DFT results

At the PBE+D3(BJ) level, an isolated sheet of zinc tungsten oxide (C2/c, #15) (2-layer stack) shows an ionisation energy of 7.58 eV.

At the DFT (PBEsol) level, Al8Cu2PtIr (P422, #89) shows a calculated band gap of 0.00 eV.

At the vdW-DF-C09 level, the (10-10) surface of Ta2VC3 (P-3m1) (8.1 Å film) shows a calculated band gap of 0.00 eV.

According to DFT (PBEsol), ordered Hf0.25Ti0.75O2 (C2/m, #12) has a unit-cell parameter a of 9.270 Å, a cell length b of 6.028 Å and a c-axis lattice parameter of 4.654 Å.